formula	symmetry	system	method	remark	E_int of the pair (< 0 for attraction) [eV]
Ge2Si13As	No. 1	close pair	vdW-DF2	doubtful: it includes the strain energy of another functional's geometry	-0.268
HfNi7Mn8	No. 65	middle pair	MACE-MPA-0 (machine-learned potential)	-	-0.156
Sc2Mo2Cr7Co	No. 4	middle pair	PET-OMat-S (machine-learned potential)	-	0.027
Li3Ta3O8N	P-1	close pair	r2SCAN	-	-1.930